Simulation summary

formula; method; net change in energy since the start [eV]
Si: silicon with 1 As and 1 B added, and 3 Si removed, structure f40787; PBEsol; 0.25